Computed values

HSE06 + spin-orbit coupling run on SnO(SO4) (C2/c), p-type conduction (remark: The holes are so heavy that they may hop rather than move in bands, which the calculation assumes) finished: Seebeck coefficient at 600 K (doping 1e+18 per cm³) = 814 μV/K, Seebeck coefficient at 600 K (doping 1e+19 per cm³) = 616 μV/K, Seebeck coefficient at 600 K (doping 1e+20 per cm³) = 417 μV/K, Seebeck coefficient at 600 K (doping 1e+21 per cm³) = 215 μV/K
r²SCAN+U run on SrLaFeSnO6 (Pc) finished: mean on site force constant (Sr) = 120 N/m, mean on site force constant (La) = 173 N/m, mean on site force constant (Fe) = 228 N/m, mean on site force constant (Sn) = 438 N/m, mean on site force constant (O) = 167 N/m